| compound | symmetry | system | method | result |
|---|---|---|---|---|
| Hf₂S | P6₃/mmc, #194 | ε_biax = -0.8% in the (0001) plane | SevenNet-l3i5 (machine-learned potential) | ΔE vs. the undeformed cell 1.429 meV per atom; mean in-plane normal stress in the tension-positive convention -1.458 GPa |
| SnHfZn₂O₆ | R3, #146 | ε_biax = +0.8% in the (11-20) plane | PBE0@PBE | theoretical bandgap energy 5.24 eV |
| PtHfSi | F-43m, #216 | ε_biax = +1% in the (110) plane | PBE0@PBE | theoretical bandgap energy 1.98 eV |
| BaMn2F8 | I422 | - | PBE+U | magnetization M 0.00 Bohr magnetons per atom |
| ordered PbS₀.₅Se₀.₅ | R-3m, #166 | +3% [1-100]/[0001] shear strain | MACE-MPA-0 (machine-learned potential) | lowest zone-centre optic mode frequency (negative when imaginary) 15.13 1/cm |
| ZnCdGeO₄ | Imma, #74 | - | DFT-PBEsol | electron effective mass m* 0.19 m_e |
| SnGe | P63/mmc | - | DFT-PBE | DOS within ~0.2 eV of E_F 0.487 states/eV per atom; mean magnitude of the group velocity on the Fermi surface 10.08 10⁵ m/s; energy relative to the I-4m2 phase 27.98 meV per atom |
| MgCdZn2S4 | P3m1 | -1% uniaxial strain along [0001] | DFT-PBE | orientationally averaged effective hole mass (harmonic average) 0.535 m_e; ΔE vs. the undeformed cell 0.695 meV per atom; uniaxial normal stress (compression negative) -0.901 GPa |